At the r2SCAN level, 14H-silicon carbide (space group P3m1) (remark: or more) shows a maximum directional electron effective mass of 50 mₑ. As measured, SiC (α, P63mc) has an electron mass of 0.6 m_e (averaged effective mass).
At the r2SCAN+rVV10 level, Mg10ZnO10(OH)F (space group R-3m) (remark: or more) shows a maximum directional electron effective mass of 50 mₑ and an effective hole mass mh* along the direction of largest mass of 50 mₑ.
At the r2SCAN+rVV10 level, tetragonal Hf2TiGeO8 (space group I-4) (remark: or more) shows a maximum directional electron effective mass of 50 mₑ.